Simulation summary

hexagonal wurtzite Zn0.67Mg0.33O with 2.08% oxygen deficiency in the form of uncompensated vacancies, stress-free, one quasi-random Zn32Mg16O47 cell, uniform polarization reversal through the layered hexagonal structure / DFT-LDA (remark: the same calculation in r2SCAN+rVV10 missed its lab check; real films switch at far lower fields) / intrinsic coercive field from the maximum slope of the switching path, forward 12.7 MV/cm / theoretical intrinsic coercivity from the steepest slope of the polarization-reversal path, backward 13.0 MV/cm